According to r²SCAN+rVV10, C26H22MnN12 [P-1, No. 2] has an avg. Bader vol. (Mn) of 10.4 Å3, an avg. Bader vol. (C) of 10.5 Å3, an avg. Bader vol. (N) of 13.9 Å3 and an avg. Bader vol. (H) of 6.1 Å3.

According to r²SCAN+rVV10, SbNS [P2_1/c, No. 14] has a stiffness matrix element C46 of -7.8 GPa.

According to DFT (r2SCAN), LaZnGe [P-6m2, No. 187] has an interband contribution to ε2 at 0.5 eV of 0.06, an interband contribution to ε2 at 0.75 eV of 0.81, an interband contribution to ε2 at 1 eV of 3.8, an interband contribution to ε2 at 1.25 eV of 14, an interband contribution to ε2 at 1.5 eV of 32 and an interband contribution to ε2 at 2 eV of 11.

At the r²SCAN+U+rVV10 level, CeFeI6 [P-31m, No. 162] shows an average Ce Bader charge of 1.82 e, an average Fe Bader charge of 1.03 e and an average I Bader charge of -0.48 e.

According to DFT (r2SCAN), Mg8RuIr2 [Immm, No. 71] has a number of 4d electrons per ruthenium atom in filled states of 8.3, a mean energy of the filled ruthenium 4d states measured from the Fermi level of -1.42 eV, a number of 5d electrons per iridium atom in filled states of 8.8 and a mean energy of the filled iridium 5d states measured from the Fermi level of -2.20 eV.

At the DFT (r2SCAN) level, Ba3Ti2O7 [I4/mmm, No. 139] shows a r2SCAN band gap before spin-orbit correction of 2.31 eV.

At the r²SCAN+rVV10 shifted to the HSE06 gap level, C14H26MgO20S2 [P-1] shows a direct optical absorption onset E_onset at 1 μm⁻¹ of 4.21 eV, a theoretical onset–gap separation (E_onset − E_gap) of 0.20 eV, a direct optical absorption onset E_onset at 10 μm⁻¹ of 4.29 eV, a coefficient of direct absorption for 589 nm light of 0.00 per μm and an ideal solar cell efficiency for a 0.5 μm thick absorber with direct absorption only of 0.0 %.

According to r²SCAN+U, MgMnO2 [P2_1/m, No. 11] has a stiffness matrix element C46 of 14.6 GPa.

According to DFT (r2SCAN), Nb5VMo6 [Immm, No. 71] has a Drude plasma frequency of 7.48 eV, an rms band velocity at the Fermi level of 7.81 ×10⁵ m/s, a ρ0λ product of 7.19 ×10⁻¹⁶ Ω m², a minimum plasma energy ħω_p of 6.93 eV, a maximum plasma energy ħω_p of 8.04 eV and a resistivity × MFP along the best axis of 6.31 ×10⁻¹⁶ Ω m².

According to r²SCAN shifted to the HSE06 gap, wurtzite BP [P63mc] has a static refractive index n(0) of 2.83, a high-frequency dielectric constant of 8.01, a 589 nm refractive index of 2.95, a long-wavelength birefringence of 0.066, a birefringence at 589 nm of 0.083 and a direct optical absorption onset E_onset at 1 μm⁻¹ of 3.84 eV. Experiment gives BP (zincblende, F-43m) a refractive index of 3.1 (300 K) and an electronic permittivity of 8.6.

According to DFT (r2SCAN), the 119Sn Mössbauer parameters of ThZr2Sn [Cmcm, No. 63] has a Sn isomer shift relative to CaSnO3 or SnO2 of 1.74 mm/s, a Sn quadrupole splitting of 0.01 mm/s, an EFG Vzz (Sn) of -0.145 ×10²¹ V/m² and a η of the EFG at Sn of 0.75.

At the r²SCAN shifted to the HSE06 gap level, ZnWO4 [P21/c] shows a refractive index n for 589 nm light polarised at 21° to the c axis of 2.48, a nb(589 nm) of 2.52 and a n (λ = 589 nm, E at 43° to a) of 2.64. Experiment gives ZnWO4 (P2/c) a refractive index of 2.19 (single crystal, at 633 nm).

According to DFT (r2SCAN), MgAl2 [I4_1/amd, No. 141] (remark: metallic, and in good metals electrons carry most of the heat) has an electronic part of the thermal conductivity at 300 K derived from the electrical resistivity via the W–F law of 130 W/(m K), a bulk/shear modulus ratio of 2.07, a longitudinal elastic wave velocity (vl) of 6.77 km s⁻¹, a transverse speed of sound of 3.67 km s⁻¹, an average sound velocity of 4.10 km s⁻¹, a Debye temperature TD of 467 K and a minimum lattice thermal conductivity of 1.2 W/(m K).

According to r²SCAN+rVV10 shifted to the HSE06 gap, Li2In2Te3S [C2] has a nb(589 nm) of 2.76, a refractive index n for 589 nm light polarised at 46° to the c axis of 2.78 and a n (λ = 589 nm, E at 20° to a) of 2.86.

According to DFT (r2SCAN), NiIrSn4 [P4/mmm] has an avg. Bader vol. (Ni) of 15.7 Å3, an avg. Bader vol. (Ir) of 23.8 Å3 and an avg. Bader vol. (Sn) of 21.2 Å3.

According to DFT (r2SCAN), Li2Rh3B2 [Pbam, No. 55] has a shear elastic modulus of 86.9 GPa, a Young's modulus of 223 GPa, a Poisson's ratio of 0.28, a calculated density of 7.43 g/cm^3, a bulk modulus of 168 GPa and a universal elastic anisotropy index of 0.92.

According to r²SCAN+rVV10, KNa2Tl3Br6 [C2/m] has an average K Bader charge of 0.83 e, an average Na Bader charge of 0.88 e, an average Tl Bader charge of 0.67 e and an average Br Bader charge of -0.76 e.

At the DFT (r2SCAN) level, Ag2ZnAl3 [P6_3/mmc, No. 194] shows a shear elastic modulus of 25.4 GPa, a Young's modulus of 70.1 GPa, a Poisson's ratio of 0.38, a calculated density of 6.22 g/cm^3, a bulk modulus of 95.9 GPa and a universal elastic anisotropy index of 1.1.

At the r²SCAN+rVV10 level, CuSn3As4 [Pmn2_1, No. 31] shows a NN Cu–As separation of 2.36 angstrom and a NN Sn–As separation of 2.64 angstrom.

At the DFT (r2SCAN) level, Nb3B3C [Cmcm, No. 63] shows an EFG Vzz (C) of -0.91 ×10²¹ V/m² and a η of the EFG at C of 0.08.

At the DFT (r2SCAN) level, Mg2ZnSnF8 [Cmmm] shows a stiffness matrix element C44 of 11.1 GPa, a stiffness matrix element C55 of 45.4 GPa and a stiffness matrix element C66 of 10.8 GPa.

According to DFT (r2SCAN), Sc2AuS [Cmcm, No. 63] has a bulk modulus B0 of 106 GPa.

According to DFT (r2SCAN), Y4UP5 [Immm, No. 71] has a NN U–P separation of 2.82 angstrom and a NN Y–P separation of 2.82 angstrom.

At the DFT (r2SCAN) level, NiRu2Ga3 [P4/mmm, No. 123] shows a bare conduction-electron plasma energy Ep of 5.28 eV, a minimum unscreened plasma energy over polarizations of 3.85 eV, a lowest plasmon energy of 20.27 eV, a solar energy absorption of an opaque layer of 44 %, a visible light transmittance of a 10 nm film of 31 % and a width of the hyperbolic frequency range of 0.00 eV.